Q: What does OFR2 give for BaZnAlSi2 (space group I-4m2)?
A: The density of states within about 0.4 eV of the Fermi level is 0.371 states/eV per atom.

Q: What does r²SCAN give for the (10-10) surface of KBiS2 (space group P-3m1) (7.0 Å film)?
A: The surface energy is 0.29 J/m2.

Task: estimate the HSE06 result for the (010) face of Mg2Zn2S3Te (space group Cm) (10.0 Å slab).
Answer: ionization energy 6.38 eV

Task: estimate the HSE06 result for CoPd2Ni5 (space group C2/m) (remark: doubtful: the cells may be in different spin or electronic states, so their differences needn't come from the stated change).
Answer: density of states within about 0.4 eV of the Fermi level 0.349 states/eV per atom and spin polarisation near the Fermi level -42.64 %